Computed values

We ran DFT-PBE on the (110) surface of W4Mo (C2/m) (12.7 Å film) and found that its WF is 4.4 eV.
We ran DFT (LDA) on a VFeCoAl(110) slab (F4̄3m, no. 216) (7.9 Å film) and found that its WF is 4.9 eV.